Computed values

A neutral Sn-on-Ti antisite in ScTiSnN in P-3m1 (32-atom cell) was studied in DFT-r2SCAN, where its mean outward shift of the defect site's first shell of neighbours equals 0.273 Å and its largest shift of a host atom equals 0.275 Å.